{"formula": "tetragonal PtPd5Mg2B", "sg": "I4mm, #107", "xc": "optB86b-vdW", "remark": "doubtful: it includes the strain energy of another functional's geometry", "enthalpy of mixing ΔH_mix from the Fm-3m end members Mg2Pt6B and Mg2Pd6B [meV atom⁻¹]": -9.392}